Simulation summary

Within r2SCAN-D4//ωB97X-D3(BJ), the gas-phase ligand exchange Cu(hfac)(cod) + AlH3 → CuH(cod) + AlH2(hfac) (cod: 1,5-cyclooctadiene, hfac: hexafluoroacetylacetonate) (remark: not checked against measurements) is found to have an enthalpy change from reactants to products at 298 K of -53.0 kJ/mol. An O atom (bonded to 1 In and 2 Ga; 3.73 Å from the defect) at interstitial H (charge +1; as a hydroxyl; nearest metals Ga at 2.4 Å, Zn at 2.5 Å, In at 2.6 Å, In at 2.8 Å and Zn at 3.4 Å) in amorphous 1:4:1 indium-gallium-zinc oxide was studied in HSE06 on r2SCAN geometries (remark: such values missed their lab check; a learned potential made the glass), where its ¹⁷O quadrupole coupling constant (C_Q) equals 4.46 MHz. The reaction O(surface) + H2S(g) → S(surface) + H2O(g) on initially bare α-Al2O3(0001), after replacing 5.1 O per nm² by S (surface unit cell of 1.37 nm²) was studied in RPA@PBEsol//r2SCAN+rVV10 (remark: not checked against measurements; a rebuilt layer, which a real surface needn't reach), where its mean energy of reaction for building up this coverage from zero equals 0.71 eV. Within harmonic transition-state theory on RPBE//rev-vdW-DF2, the reaction Al(C2H5)(acac)* → Al(C2H5)* + acac* on Al/Cu-terminated θ-CuAl2(101) (acac: acetylacetonate) is found to have a log₁₀ of the forward rate constant kf (s⁻¹) at 200 °C of 4.6, a log₁₀ of the forward rate constant kf (s⁻¹) at 300 °C of 6.4, a log₁₀ of the forward rate constant kf (s⁻¹) at 400 °C of 7.7 and a log10 of the site-normalized backward rate constant in s⁻¹ at unit coverages, 300 °C of 5.8. A recoiling As atom in InGaAs2 (CuAu-ordered zinc blende structure, bonded to 2 Ga and 2 In, 144-atom cell at 0 K, kicked along [1 -0.15 -0.7], 42° from pointing at a bonded neighbour, on a line that passes 1.1 Å from the As atom 4.2 Å ahead, one trajectory after a recoil of 15.7 eV) was studied in r2SCAN molecular dynamics, where its d_min(Ga–In) reached in the cell equals 2.57 Å and its d_min(In–In) reached in the cell equals 2.64 Å. Within r2SCAN+rVV10, the etch step SF6(g) → 3 F (each on 1 Ta) + SF3 (near the surface, with no covalent bond to it), where the SF3 is held as a cation (SF6 breaking its S-F bond) on bare θ-TaN(0001), Ta-terminated (surface unit cell of 0.89 nm²) (remark: its electronic state is in doubt; the surface is metastable, as it has a lower form) is found to have a ZPE correction to the transition-state energy (vs. separated reactants) of -0.09 eV, a zero-point energy change upon adsorption prior to reaction of 0 eV and a ZPVE correction to ΔE_rxn (product relative to separated reactants) of -0.17 eV. Within r2SCAN on HSE06 geometries, a defect pair of a magnesium dopant on a hafnium site and a tungsten dopant on a hafnium site in ordered Hf0.5Zr0.5O2 (Pc, #7) (polar orthorhombic phase, Hf and Zr in alternate (001) planes, charge +1, spin 1/2, about C1 symmetry, nucleus: O with 2 Hf at 2.02 to 2.20 Å and 1 Zr at 2.16 Å, 2.64 Å from the atom with the most spin) is found to have a quadrupolar coupling constant χ of oxygen-17 of 1.66 MHz and a Voronoi atomic spin population ρ of 0.071 electrons. Within r2SCAN+rVV10//rev-vdW-DF2, the reaction CH2C(CH2)N* → CH2CN* + CH2* on Hf/N-terminated HfN(100) (remark: not checked against measurements) is found to have a reaction energy with each species adsorbed separately of 0.61 eV. Within LAK on r2SCAN geometries, an In atom (neighbours O at 2.10, 2.11, 2.12, 2.18 and 2.19 Å; nearest metal Zn at 3.03 Å; 5.19 Å from the defect) at an O vacancy with one H 2.5 Å away (charge 0; as H on metal; the missing O was bonded to 1 In, 1 Ga and 2 Zn; the metals nearest to the vacant site are Ga at 1.8 Å, Zn at 2.1 Å, In at 2.4 Å, Zn at 2.5 Å and Ga at 3.3 Å) in amorphous 1:1:4 indium-gallium-zinc oxide (remark: a learned potential made the glass; this form is never the stable one in HSE06) is found to have a l = 0 component of the spin population in the atom's PAW augmentation sphere of 0.001 electrons, an α minus β p-electron population in the atom's PAW sphere of 0.001 electrons and a d-orbital spin population in the atom's PAW sphere of 0.001 electrons. Within HSE06 on r2SCAN geometries, an O atom (neighbours Zn at 1.96 Å (which has 4 O), Zn at 1.99 Å (3 O), Zn at 2.06 Å (4 O), Zn at 2.10 Å (5 O); 2.49 Å from the defect) at an O vacancy (charge 0; the missing O was bonded to 1 Ga and 2 Zn; nearest metals Zn at 1.6 Å, Zn at 1.6 Å, Ga at 1.6 Å, Zn at 3.2 Å and Zn at 3.4 Å) in a-Ga-Zn-O (cation ratio Ga:Zn = 1:5) (remark: such values missed their lab check; a learned potential made the glass) is found to have a ¹⁷O quadrupole coupling constant (C_Q) of 3.88 MHz and a η (EFG) of 0.60. gallium substituting for hafnium near the interface of amorphous HfO2 on amorphous InGaZnO4 (2.0 Å into the amorphous HfO2 from interface 2, at a site bonded to 6 O, Fermi level at the VBM of amorphous InGaZnO4, against α-Ga and hcp Hf) was studied in r2SCAN (remark: one site in one model; not checked against measurements), where its formation energy, charge state -1 equals 7.63 eV. SiFCH3* decomposition to SiCH3* + F* on the Si termination of C49-TiSi2(021) in the a < c < b cell setting was studied in harmonic transition-state theory on rev-vdW-DF2 (remark: this method missed its lab check on barriers), where its log₁₀ of the forward rate constant kf (s⁻¹) at 200 °C equals 6.6, its log₁₀ of the forward rate constant kf (s⁻¹) at 300 °C equals 7.6, its log₁₀ of the forward rate constant kf (s⁻¹) at 400 °C equals 8.4 and its log10 of the site-normalized backward rate constant in s⁻¹ at unit coverages, 300 °C equals 5.7. Within HISS, H interstitial (H_i) near the interface, o-HfO2(100) on a-Al2O3 (1.5 Å into the orthorhombic HfO2 from interface 1, bonded to 1 Hf + 1 O at charge +1, bonded to 2 Hf at charge -1) (remark: one site in one model; the H stays a proton, with its electrons on the stack's own atoms; the same calculation in HSE06 missed its lab check) is found to have an effective U for charge state 0 of -3.17 eV. Within r2SCAN+rVV10//rev-vdW-DF2, the decomposition of chemisorbed or physisorbed SiF2CH3 to surface-bound SiFCH3 and F on Co/Si-terminated CoSi2(110) (remark: the same calculation in rev-vdW-DF2 missed its lab check) is found to have a forward barrier Ea,fwd, referenced to the adsorbed reactant of 0.44 eV. Within HSE06, an As vacancy near the heterointerface of In0.5Al0.5As grown pseudomorphically on In0.5Ga0.5As(001) (8.1 Å deep in In0.5Al0.5As from interface 2, site coordinated by 2 Al and 2 In) (remark: one site in one model; the defect moves or rebonds away from this site; includes a wider rearrangement of the stack; not converged with the cell's size; this method missed its lab check) is found to have an effective U for charge state -2 of -0.20 eV. An O atom (bonded to 3 In at 2.00 to 2.19 Å) in amorphous In-Ga oxide (In:Ga = 2:1) (defect-free, quenched sample 8) was studied in LAK on r2SCAN geometries (remark: such values missed their lab check; a learned potential made the glass), where its ¹⁷O quadrupole coupling constant (C_Q) equals 4.22 MHz. The reaction Al-O + HF → Al-F + H-O of one molecule with one Al-O bond in amorphous MgAl2O4 (at one 1.84 Å bond picked for a low transition state, with the attacked Al bonded to 5 O, and the leaving O to 2 Al and 1 Mg at angles of 94° and 141° to the bond) was studied in r2SCAN+rVV10 (remark: this method missed its lab check on reaction energies; a learned potential made the glass; other bonds change too; the search is unsure in glasses with a metal; the attacked bond doesn't fully break), where its energy of the product minus that of the free molecule plus the empty glass equals -1.42 eV. The band of the O-H stretch of OH bonded to Hf (one mode per cell) at the reacting site after the step Hf-O-H* + TiCl4 → Hf-O-TiCl3* + HCl (earlier: HfCl4 binds at O-H and loses Cl as HCl, then H2O replaces the grafted group's Cl with OH, releasing HCl (three times)) on hydroxylated (101) face of α-cristobalite SiO2 with 4.9 OH nm⁻² present as single silanols (1.6 nm² supercell) was studied in r2SCAN+rVV10 (remark: not checked against measurements; the product may have lower forms), where its infrared band strength per cell for out-of-plane polarisation equals 31 km/mol. Within TASK on r2SCAN geometries, GaN (hexagonal, P63mc) with 2.78% Sn occupancy on the N site (1.2×10²¹ cm⁻³) (periodically repeated neutral dopants, lattice constants fixed at the undoped r2SCAN values, no SOC) (remark: not checked against measurements) is found to have a calculated mean energy of the third-lowest minority-spin impurity band in the gap (above the valence band edge) of 2.14 eV, a calculated bottom of the third-lowest minority-spin impurity band in the gap (above the valence band edge) of 2.00 eV, a calculated top of the third-lowest minority-spin impurity band in the gap (above the valence band edge) of 2.35 eV, a filling of the third-lowest minority-spin impurity band in the gap of 14 %, a share on Sn of the third-lowest minority-spin impurity band in the gap of 35 % and a share on Sn's neighbors of the third-lowest minority-spin impurity band in the gap of 24 %. K on Ge's site in diamond-cubic Ge (Fd-3m) was studied in HSE06 (remark: an unsure finite-size correction; a charge may not be stable; not converged with the cell's size; unreliable, as a larger cell changes the relaxation energy greatly; this method missed its lab check on levels), where its Franck–Condon shift for hole capture at charge -2 equals 0.19 eV. CHF3 on the bare aluminum (111) surface (adsorbed as the whole molecule, 0.91 per square nanometre) was studied in vdW-DF2 (remark: the same calculation in r2SCAN+rVV10 missed its lab check), where its binding energy to the surface (negative if bound) equals -0.17 eV. pyridine adsorbed on bare β-Si3N4(10-10) (adsorbed as the whole molecule, 0.76 per square nanometre) was studied in r2SCAN+rVV10 (remark: the gap nearly closes, so it's sensitive to the cell and method; a bond of the surface opens), where its Bader net charge on the adsorbed molecule or its fragments equals 0.05 e and its vacuum level shift ΔE_vac due to adsorption equals -2.04 eV. Within G0W0@ωB97X-D3(BJ)//ωB97X-D3(BJ), gaseous Al(MeCp) (name: (methylcyclopentadienyl)aluminium) (remark: not checked against measurements) is found to have a binding energy of occupied level 8 counted down from the HOMO, degenerate levels counted once of 14.8 eV, a binding energy of occupied level 9 counted down from the HOMO, degenerate levels counted once of 15.0 eV, a binding energy of occupied level 10 counted down from the HOMO, degenerate levels counted once of 17.0 eV, a binding energy of occupied level 11 counted down from the HOMO, degenerate levels counted once of 17.9 eV, a binding energy of occupied level 12 counted down from the HOMO, degenerate levels counted once of 18.3 eV and a binding energy of occupied level 13 counted down from the HOMO, degenerate levels counted once of 21.6 eV. Within r2SCAN+rVV10 on r2SCAN geometries, an interstitial In atom in a-SiOₓ (x = 1.75) (charge state +1, averaged over cells) (remark: not checked against measurements; the glass is a bond-switching model) is found to have a barrier to diffuse 10 Å from its lowest-energy site of 1.10 eV. Zn2SnO4 (P4122) with Zr at 1.5×10²¹ cm⁻³ on 12.5% of Sn sites (periodically repeated neutral dopants, lattice constants fixed at the undoped r2SCAN values, no SOC) was studied in LAK on r2SCAN geometries (remark: not checked against measurements), where its doping-induced valence band edge shift (aligned at the host cores) equals -0.011 eV, its unfolded spectral weight of the valence band maximum equals 99 %, its fraction of the valence band edge state on zirconium equals 0.1 %, its shift of the conduction band minimum on doping, referenced to the host atomic cores equals 0.168 eV, its retained spectral weight at the conduction band minimum (CBM) equals 93 % and its Zr character of the CBM equals 0.7 %. Within PBEsol, the non-close-packed step running along [11-2] on the (111) surface of cobalt (Fm-3m, #225) (unreconstructed monolayer-high step modeled by a (132) vicinal slab with 4.9 Å terraces, at the Co site having 9 neighbors within a radius of 2.94 Å) is found to have an atomic shift from the bulk-truncated position perpendicular to the vicinal plane (positive toward the vacuum) of -0.05 Å, an average relative bond-length change Δd/d_bulk of -1.2 %, a centre of gravity of the occupied d states referenced to the Fermi energy of -2.13 eV and a local magnetic moment of 1.72 Bohr magnetons. Within r2SCAN ΔSCF on HSE06 geometries, an O atom (bonded to 3 Hf at 2.03 to 2.14 Å; 2.7 Å from the defect's centre; 4.0 Å into the amorphous HfO2 from the interface) at interstitial O (charge -2; 2.7 Å into the amorphous HfO2 from the interface) in a stack of amorphous HfO2 on amorphous In3GaZn2O8 (remark: atoms' shifts narrowly missed their lab check; one small model of the interface; includes a wider rearrangement of the stack; atoms move off their sites) is found to have an O 1s core-level shift relative to the same atom in the defect-free structure of -1.00 eV. a vacuum-separated ZrO2 (-111) slab containing 6 cation layers and constructed from the monoclinic structure (space group P21/c) (clean surfaces, 2 Nd substituting for Zr and 1 O vacancy per 44 Å² cell, dopants in the subsurface (second) cation layer) was studied in r2SCAN+rVV10 (remark: not checked against measurements; includes a move of the O vacancy to the surface), where its E_sol, Nd from hexagonal Nd2O3, monoclinic ZrO2 given off equals 0.316 eV per Nd and its vacuum-level offset of the doped film minus that of the undoped film (dopant-side face relative to the opposite face) equals -0.16 eV. Within transition-state theory on r2SCAN+rVV10 with PBEsol's prefactor, an isolated Cu adatom at the A-type step (square microfacet) of Hf(0001) (remark: this method missed its lab check on barriers; the slab's magnetism may be an artefact; the prefactor is assumed, and may be tenfold off) is found to have a push-out rate per path for descending the step at 25 °C of 0.0013 s⁻¹, a push-out rate per path for descending the step at 100 °C of 1.4 s⁻¹, a push-out rate per path for descending the step at 250 °C of 4300 s⁻¹ and a push-out rate per path for descending the step at 400 °C of 370000 s⁻¹. N2O(ads) on O-precovered Ru(0001) with an O areal density of 9.8 × 10^14 cm⁻² (1.02 nm² surface supercell) was studied in optB88-vdW//rev-vdW-DF2 (remark: the same calculation in rev-vdW-DF2 missed its lab check on clean surfaces; an adsorbed state may be short-lived), where its change in adsorbate binding energy from the clean surface (positive = weakened, negative = strengthened) equals 0.49 eV. Within r2SCAN+rVV10, the ligand transfer F* + SiBr(CH3)3 → Br* + SiF(CH3)3, which hands Br to a top Zn atom (originally bonded to 4 F and 1 O) on (10-10) surface of fluorinated wurtzite-type ZnO, 11.9 F atoms/nm² (surface unit cell of 1.34 nm²) (remark: the surface is metastable, as it has a lower form) is found to have a bond length of the newly formed Br–Zn bond in the product state of 2.42 Å. Within r2SCAN, interstitial Rh in amorphous ZrO2 (charge state +3, ground-state site in each structural model, averaged over models) (remark: a learned potential made the glass) is found to have an atoms-in-molecules (AIM) charge on Rh of 1.33 e and a net spin magnetization of 0.0 Bohr magnetons.